First-principles data

antipolar orthorhombic ZrO2, biaxially strained by +1.6% in the (001) plane, cell otherwise fixed by DFT-PBEsol → direction-averaged hole mass mh (harmonic mean) 2.112 mₑ, total energy per atom referenced to zero strain 8.001 meV atom⁻¹, average in-plane stress (tensile positive) 7.519 GPa
As1 In1 Mn2 Pd4 [R-3m] by DFT-PBEsol → atomic volume 15.2 Å³/atom
Heusler MnCo2Si, (111) plane strained biaxially by -1% by MS-PBEl → density of electronic states g(E) within roughly 0.2 eV on either side of the Fermi level 0.303 states/eV per atom, Fermi-surface average of vF 5.095 10⁵ m/s, spin polarisation near the Fermi level 100 %, maximum atom-resolved spin moment 3.024 Bohr magnetons; vs expt.: unstrained MnCo2Si (Heusler, Fm-3m): ordered moment = 3.57 μB (for Mn)
Os1 Si2 V5 [P-4m2] by DFT-PBEsol → density of electronic states g(E) within roughly 0.2 eV on either side of the Fermi level 0.489 states/eV per atom, Voigt–Reuss–Hill shear modulus 144.8 GPa, Hill-averaged Young's modulus 361.9 GPa, elastic constant C11 434.0 GPa, elastic constant C12 151.0 GPa, elastic constant C13 123.4 GPa